Simulation summary

formula; system; functional; average Ga–O(carboxyl) bond length [angstrom]; mean bond length ⟨Ga–Ow⟩ [angstrom]; total number of HBs donated to the outer solvating waters; hydrogen-bond number NHB (donor: outer waters, acceptor: solute)
aqueous species Ga(C₈H₄O₄)(H₂O)₄⁺; "octahedral, singlet, ligand bound by 2 carboxyl O; ligand, in any protonation state: phthalate"; B3LYP-D4/C-PCM with 12 explicit outer waters; 1.948; 2.018; 8; 5